At the hybrid DFT (HSE06) level, As substituting for S (site 2 of 6) in Cd4Mg3S6Se (#8) (1 in 12) shows a theoretical HOMO-LUMO energy gap ΔEHL of 1.307 eV, a total spin moment ms of the cell of 1 μB and a largest atomic spin magnetic moment of 0.344 μB.

According to mBEEF, Hf substituting for W (12-fold site) in W (Pm-3n) (1 in 32) has a density of states N(E) averaged over approximately EF ± 0.4 eV of 0.466 states/eV per atom.

According to DFT (LDA), the (101) face of barium calcium antimonide BaCaSb (#129) (12.9 Å film) has a density of states N(E) averaged over approximately EF ± 0.2 eV of 1.013 states/eV per atom.

According to hybrid DFT (HSE06), the manganese zinc nitride MnZn2N3 (#36) (remark: not the ground state) has a largest atomic spin magnetic moment of 1.979 μB.

At the hybrid DFT (HSE06) level, the (11-20) face of cadmium zinc selenide Cd2Zn3Se5 (#160) (6.1 Å film) shows an electron affinity χ of 3.63 eV.

According to hybrid DFT (HSE06), the barium strontium zirconium oxide BaSr5ZrO8 (#71) has a theoretical electronic band gap of 4.85 eV.

At the DFT (r2SCAN) level, Pd substituting for Ta (6-fold site) in tantalum aluminum carbide Ta4AlC3 (#194) (12.5% Pd) shows a length of lattice vector a of 3.138 Å, a cell length c of 24.01 Å, an average nearest-neighbor distance at the 6-coordinate dopant site of 2.281 Å and a lattice volume change on a per-atom basis of 0.275 %.

At the TPSS level, the cesium potassium palladium hydride CsKPdH2 (#107) (remark: doubtful: it includes the strain energy of another functional's geometry) shows a formation energy of -0.16 eV atom⁻¹.

According to PET-OMAD-S (machine-learned potential), the (11-20) surface of CaPdAgZn (R3m) (6.6 Å film) has an E_surf of 0.97 J/m^2.

According to WC, the (010) face of Ti-Ag-Cu-Al compound TiAg2Cu3Al4 (#8) (8.3 Å film) has a work function φ of 4.13 eV.

According to HSE12s, Sr4Ba2Te5S (#2) has a longitudinal wave velocity of the polycrystalline aggregate of 3.661 km/s, a transverse elastic wave velocity in the polycrystal of 2.131 km/s and a Debye temperature from elastic constants of 209.7 K.

According to hybrid DFT (HSE06), the (110) face of Sc-Mn-Rh compound ScMnRh2 (#225) (8.7 Å film) (remark: doubtful: it includes the strain energy of another functional's geometry) has an E_surf of 1.82 J/m^2.

At the DFT-PBEsol level, the strontium calcium magnesium chloride Sr2CaMgCl8 (#71) shows a formation energy of -2.31 eV atom⁻¹.

At the HISS+SOC level, a (010)-oriented Al2InAsSb2 surface (#44) (12.9 Å film) shows an electron affinity χ of 4.06 eV.

At the DFT (r2SCAN) level, neutral antisite Sc on the Hf sublattice (site 2 of 2) in scandium hafnium niobium nitride Sc2Hf3NbN6 (#12) (36-atom cell) shows a mean outward relaxation of the nearest neighbours around the defect of 0.017 Å and a largest displacement of a host atom of 0.035 Å.

According to r2SCAN+SOC, the (10-10) face of Sc-Ru-Pt compound Sc3RuPt2 (#164) (15.8 Å film) has a theoretical electronic band gap of 0.00 eV.

At the r2SCAN+D3(BJ)-ATM level, the Ta-W compound Ta4W5 (#139) shows a theoretical electronic band gap of 0.00 eV.

According to HISS, a (001)-oriented FePTe surface (#14) (5.5 Å film) has a work function φ of 4.70 eV.

According to hybrid DFT (HSE06), the hafnium tantalum carbide HfTa4C5 (#87) has a theoretical electronic band gap of 0.00 eV.

According to PET-OMat-S (machine-learned potential), the (11-20) face of copper iridium sulfide CuIrS2 (#166) (14.3 Å film) has an E_surf of 0.89 J/m^2.

According to DFT-PBEsol, the (110) face of Ir-Pt-Al compound Ir4PtAl5 (#123) (8.3 Å film) has an E_surf of 2.23 J/m^2.

According to HSEsol, the (11-20) surface of PtPd3 (P-6m2) (6.8 Å film) has a work function φ of 4.97 eV.

According to optB88-vdW, a (100)-oriented Ge surface (#96) (5.9 Å film, hydrogen-capped) has an electron affinity χ of 3.89 eV.

At the MS0 level, Rb2PdP2 (Cmcm) (remark: doubtful: it includes the strain energy of another functional's geometry) shows a formation energy of -0.57 eV atom⁻¹.